r²SCAN + T-matrix and Boltzmann transport predicts that a W_Al center in w-AlN (net charge +2, 1 unpaired e⁻, 1E20 defects/cc, free-carrier scattering omitted) (remark: this method missed its lab check on dopants that give free carriers; leaves out scattering by the defect's spin or reorientation; the force constants are rough) has an average mass-only phonon-defect scattering rate at 2 THz of 7.1 ns⁻¹, an average mass-only phonon-defect scattering rate at 3 THz of 120 ns⁻¹, an average mass-only phonon-defect scattering rate at 4 THz of 550 ns⁻¹, an average mass-only phonon-defect scattering rate at 6 THz of 89 ns⁻¹, an average mass-only phonon-defect scattering rate at 8 THz of 56 ns⁻¹ and an average mass-only phonon-defect scattering rate at 12 THz of 76 ns⁻¹.